Computed values

- non-crystalline Si3N4 with 4.3 surface NH2 and 4.3 surface NH per square nanometer, reaction N-H* + Ru(tmm)(CO)3 → N-Ru(CO)3(tmm·H)* (Ru(tmm)(CO)3 = tricarbonyl(trimethylenemethane)ruthenium) at a full inhibitor layer of butylamine (bound by BuNH2 → C4H11N*; 1.7 per nm²), 1.16 nm² slab cell, gas phase at 10 Pa: transition-state theory on rev-vdW-DF2//r²SCAN+rVV10 (remark: not checked against measurements; a higher saddle may lie on the way; an unconfirmed saddle; its edge-sharing tetrahedra may be unusually reactive; one patch of a glass that a learned potential made; other bonds change too; the product can fall back, so it assumes a further step that takes 1 s; the slab has a lower form; with estimated vibrations) log10 of the net turnover frequency in s⁻¹ at 150 °C, neglecting competing reactions -9.3, log10 of the net turnover frequency in s⁻¹ at 250 °C, neglecting competing reactions -7.9, log10 of the net turnover frequency in s⁻¹ at 350 °C, neglecting competing reactions -8.2
- amorphous Al2O3 with 7.2 OH per nm², reaction O-H* + MoCl5 → O-MoCl4* + HCl at a full inhibitor layer of 1,2,4-triazole (bound by triazole + OH* → C2H2N3* + H2O; 2.7 per nm²), less one molecule per cell,, 1.11 nm² cell, gas at 10 Pa: transition-state theory on r²SCAN+rVV10 (remark: not checked against measurements; one patch of a glass that a learned potential made; the slab has a lower form; with estimated vibrations) log10 of the net turnover frequency in s⁻¹ at 250 °C, neglecting competing reactions 4.1, log10 of the net turnover frequency in s⁻¹ at 400 °C, neglecting competing reactions 4.1, log10 of the net turnover frequency in s⁻¹ at 550 °C, neglecting competing reactions 4.0
- a-SiO2 slab with 4.1 surface OH per nm², reaction O-[C3H9Si]* + Ru(EtCp)2 → O-Ru(EtCp)* + [C3H9Si]EtCp (Ru(EtCp)2 = bis(ethylcyclopentadienyl)ruthenium) at a full inhibitor layer of (diethylamino)trimethylsilane (bound by SiMe3(NEt2) + H* → SiC3H9* + C4H11N; 2.8 per nm²), 1.45 nm² slab cell, gas phase at 10 Pa: transition-state theory on HSE06-D3(BJ)//r²SCAN+rVV10 (remark: not checked against measurements; a structure isn't fully relaxed; from a constrained structure, not a true saddle; one patch of a glass that a learned potential made; the final products' energy is unknown; the slab has a lower form; with estimated vibrations) log10 of the net turnover frequency in s⁻¹ at 150 °C, neglecting competing reactions -31.9, log10 of the net turnover frequency in s⁻¹ at 250 °C, neglecting competing reactions -26.4, log10 of the net turnover frequency in s⁻¹ at 350 °C, neglecting competing reactions -22.7
- clean (0001) surface of ruthenium, reaction [C5H14NSi]* + Ta(NtBu)(NMe2)3 → NMe2* + [C5H14NSi]Ta(NtBu)(NMe2)2* (Ta(NtBu)(NMe2)3 = (tert-butylimido)tris(dimethylamido)tantalum) at a full inhibitor layer of (dimethylamino)trimethylsilane (bound by SiMe3(NMe2) → SiC5H14N* + ½ H2; 1.9 per nm²), 1.57 nm² slab cell, gas phase at 10 Pa: transition-state theory on rev-vdW-DF2//r²SCAN+rVV10 (remark: not checked against measurements; from a constrained structure, not a true saddle; the final products' energy is unknown; with estimated vibrations) log10 of the net turnover frequency in s⁻¹ at 150 °C, neglecting competing reactions -37.7, log10 of the net turnover frequency in s⁻¹ at 250 °C, neglecting competing reactions -31.8, log10 of the net turnover frequency in s⁻¹ at 350 °C, neglecting competing reactions -27.7
- a-HfO2 slab with 6.7 surface OH per nm², reaction O-H* + HfCp2Cl2 → O-Hf(C5H5)Cl2* + CpH (HfCp2Cl2 = dichlorobis(cyclopentadienyl)hafnium) at a full inhibitor layer of acetylacetone (enol) (bound by Hacac + OH* → C5H7O2* + H2O; 3.3 per nm²), less one molecule per cell,, 1.19 nm² slab cell, gas phase at 10 Pa: transition-state theory on rev-vdW-DF2//r²SCAN+rVV10 (remark: not checked against measurements; from a constrained structure, not a true saddle; one patch of a glass that a learned potential made; with estimated vibrations) log10 of the net turnover frequency in s⁻¹ at 150 °C, neglecting competing reactions -27.1, log10 of the net turnover frequency in s⁻¹ at 250 °C, neglecting competing reactions -22.3, log10 of the net turnover frequency in s⁻¹ at 350 °C, neglecting competing reactions -19.1